Computed values

With DFT (PBEsol), we obtain for Sr incorporated on the Ca sublattice in Ca2AgGa6Sn (C222) (1 in 6) a density of states within about 0.4 eV of the Fermi level of 0.257 states/eV per atom.
With HSE06 hybrid DFT, we obtain for the neutral H interstitial in BaPd2Bi3 (R-3m) (24-atom cell) a density of states within about 0.4 eV of the Fermi level of 0.310 states/eV per atom.
With DFT (PBEsol), we obtain for V substituting for Ti (site 1 of 4) in Ti4ZnAl11 (P4mm) (25% V) a density of states within about 0.4 eV of the Fermi level of 0.409 states/eV per atom.
With vdW-DF2, we obtain for CuAsSe (Pnma) a density of states within about 0.4 eV of the Fermi level of 0.145 states/eV per atom.
With DFT (PBEsol), we obtain for a neutral La vacancy in antiperovskite La3InN (Pm-3m) (40-atom cell) a density of states within about 0.4 eV of the Fermi level of 0.622 states/eV per atom.
With HSE12, we obtain for a neutral vacancy on the Ga sublattice (5-fold site) in CaIrGa3 (I4mm) (25-atom cell) a density of states within about 0.4 eV of the Fermi level of 0.364 states/eV per atom.
Calculations on Sb incorporated on the Se sublattice (next to 2 Hf and 1 V) in a sheet of HfVS2Se2 (1 in 12) with DFT (PBEsol) yield a density of states within about 0.4 eV of the Fermi level of 0.477 states/eV per atom, a spin polarisation near the Fermi level of 63.56 %, a net spin moment of the cell of 8.994 μB and a largest spin moment on one atom of 1.397 μB.
Calculations on Ba2CuGeSi2 (Fmmm) with r2SCAN meta-GGA yield a density of states within about 0.4 eV of the Fermi level of 0.300 states/eV per atom.
Calculations on Ca incorporated on the Cr sublattice in MoSi2-type Cr2Al (1 in 18) with r²SCAN+rVV10 yield a density of states within about 0.4 eV of the Fermi level of 0.730 states/eV per atom.
Calculations on Al incorporated on the Co sublattice (next to 8 Co and 4 Ir) in Ir3Co5 (I4/mmm) (1 in 20) with r²SCAN+rVV10 yield a density of states within about 0.4 eV of the Fermi level of 1.010 states/eV per atom, a spin polarisation near the Fermi level of -37.85 %, a net spin moment of the cell of 46.27 μB and a largest spin moment on one atom of 2.131 μB.
With DFT (PBEsol), we obtain for Au substituting for Fe in Fe4PtPd (F-43m) (25% Au) a density of states within about 0.4 eV of the Fermi level of 0.708 states/eV per atom, a spin polarisation near the Fermi level of -36.11 %, a net spin moment of the cell of 8.803 μB and a largest spin moment on one atom of 2.719 μB.
With SCAN+rVV10, we obtain for Al incorporated on the Fe sublattice in Hf3FeN (Cmcm) (1 in 6) a density of states within about 0.4 eV of the Fermi level of 0.582 states/eV per atom.